Simulation summary

When the gas-phase dissociation MoO2(OMe)2 → MoO(OMe)2 + O is calculated with PBE0-D3(BJ)//ωB97X-D3(BJ) (remark: not checked against measurements; a ground state's spin is unsure), the BDE at 0 K is 6.56 eV. When H(ads) on Ru(10-15) with an existing C2H5 coverage of 5.9 nm⁻² (1.35 nm² of surface per periodic cell) is calculated with rev-vdW-DF2 (remark: the layer rearranges into a lower form than its reference; the search may have missed a lower arrangement of the layer), the shortest H-Ru distance (adsorbate H, surface Ru) is 1.78 Å. We ran LAK + Landauer transport on Al at the Σ5 (210)[001] symmetric tilt grain boundary in fcc Ir (substituting for Ir, 3.03 solute atoms per nm²) (remark: the same calculation in r2SCAN missed its lab check on pure metals' clean boundaries; may not be converged) and found that its ΔRA relative to the clean boundary is 0.353 fΩ m², its RA is 0.837 fΩ m², its average probability of electron reflection is 62.8 % and its Landauer conductance per unit area is 0.7502 ×10¹⁵ S/m². We ran r2SCAN molecular dynamics on the recoil ejection of Mo from the surface of Mo(110), with half a layer of O in threefold hollows (2×1) (kick along the outward normal to the Mo atom, which has 10 Mo-Mo and 1 Mo-O bonds to the surface and lies 1.20 Å below the highest atom, 1.12 nm² cell at 0 K, one trajectory after a recoil of 9.246 eV) and found that its atomic-sphere-projected spin magnetic moment of the molybdenum at 13.78 fs into the trajectory is 0.00 μ_B, its atomic-sphere-projected spin magnetic moment of the molybdenum at 25.75 fs into the trajectory is 1.85 μ_B, its atomic-sphere-projected spin magnetic moment of the molybdenum at 41.68 fs into the trajectory is 3.19 μ_B, its atomic-sphere-projected spin magnetic moment of the molybdenum at 59.28 fs into the trajectory is 3.92 μ_B, its atomic-sphere-projected spin magnetic moment of the molybdenum at 77.28 fs into the trajectory is 4.13 μ_B and its atomic-sphere-projected spin magnetic moment of the molybdenum at 98.28 fs into the trajectory is 4.08 μ_B. We ran r2SCAN on the Ti_i defect in α-Ga2O3 (space group #167) and found that its nearest-neighbour Ti–O distance, charge state +3 is 2.01 Å and its nearest-neighbour Ti–O distance, charge state +2 is 2.01 Å. When a Zr atom (bonded to 3 N and C, and to 3 O of the surface) of intact adsorbed ZrCp(NMe2)3 on bare, unpassivated (0001) surface of the α polymorph of Al2O3 (adsorption density 0.73 nm⁻²) is calculated with HSE06 ΔSCF on r2SCAN+rVV10 geometries (remark: not checked against measurements; partly dissociated, with a bond stretched by over 18%; at best metastable, as a reacted form is lower; less sure for a transition metal in a compound), the core-level Zr 3d5/2 binding-energy shift (relative to Zr bonded to 3 N and 5 C in gaseous ZrCp(NMe2)3) is 1.44 eV. We ran rev-vdW-DF2 on the surface reaction H2* + Cl* → HCl* + H* on the Ni/Si-terminated NiSi(111) surface (remark: this method missed its lab check) and found that its activation barrier from reactants adsorbed at infinite separation is 1.21 eV. We ran HSE06 on AlLaSi2 (space group #164) (r2SCAN-relaxed structure) and found that its resistivity–mean free path product for transport along a, constant-λ approximation is 17.9 ×10⁻¹⁶ Ω m², its ρλ along the c axis at constant λ is 143 ×10⁻¹⁶ Ω m² and its constant-mean-free-path ρλ (harmonic mean over the three principal axes) is 25.2 ×10⁻¹⁶ Ω m². When Sn on Si's site next to interstitial H in α-quartz SiO2 (space group P3221) (charge +1, atom: Sn with 4 O at 1.89 to 2.09 Å, part of the defect) is calculated with r2SCAN ΔSCF (remark: such values missed their lab check, which had only other elements), the Sn 3d core-level shift with respect to Sn_Si in the 0 charge state is 1.61 eV, the initial-state contribution to the Sn 3d core-level shift relative to substitutional Sn on the Si site in charge state 0 is 1.68 eV and the Sn 3d XPS shift due to final-state effects (referenced to tin substituting for silicon in the 0 charge state) is -0.07 eV. When HfCl4 adsorbed at the fluorinated (10-10) face of wurtzite ZnO, 11.9 F per square nanometre (non-dissociative adsorption, θ = 0.75 nm⁻²) is calculated with r2SCAN+rVV10 (remark: the surface is metastable, as it has a lower form; at best metastable, as a reacted form is lower in r2SCAN+rVV10; a bond of the surface opens), the deformation energy of the surface is 3.01 eV, the molecular deformation energy on adsorption is 2.08 eV, the interaction energy of the strained adsorbate and surface in the distortion/interaction analysis is -7.59 eV, the E_c^nl contribution to E_ads is -0.76 eV, the ΔZPE_ads is 0.03 eV and the harmonic wavenumber of the highest-frequency adsorbate mode is 371 cm^-1. When Nd-doped polar orthorhombic HfO2 (Pca2₁) with Nd on 6.25% of cation sites and charge-compensating vacancies on 1.56% of O sites ((001) film, in-plane biaxial strain +2%, a single quasi-random Hf30Nd2O63 configuration) is calculated with r2SCAN+rVV10, the volume per cation is 34.64 Å3, the mean polar displacement of the anions from their fluorite sites is 0.253 Å and the (σ_xx + σ_yy)/2 with z along the plane normal, tensile positive is 8.0 GPa. We ran rev-vdW-DF2 with HSE06 band edges on the Fe_In defect in cubic InAs (space group #216) (each chemical potential set to the energy per atom of the pure element) (remark: not checked against measurements) and found that its formation energy with the Fermi level at midgap is 1.41 eV and its equilibrium charge state for a mid-gap Fermi level is 0.00 e.